First-principles data

WC run on CoGe2Si2Ta (space group R3m, rhombohedral) finished: density of states within about 0.2 eV of the Fermi energy = 0.369 states/eV per atom
PBEsol run on HfN2V (space group P4/mmm, tetragonal) finished: density of states within about 0.2 eV of the Fermi energy = 0.727 states/eV per atom, average Fermi velocity = 4.278 10⁵ m/s
r2SCAN run on CrN2W (space group R-3m, rhombohedral) (remark: not the ground state) finished: density of states within about 0.2 eV of the Fermi energy = 0.383 states/eV per atom, average Fermi velocity = 5.718 10⁵ m/s, spin polarization P close to the Fermi level = 33.78 %, largest local magnetic moment (spin contribution) = 2.829 Bohr magnetons
LDA run on NiPdPt2Si4 (space group Pm, monoclinic), at 8 gigapascals finished: density of states within about 0.2 eV of the Fermi energy = 0.264 states/eV per atom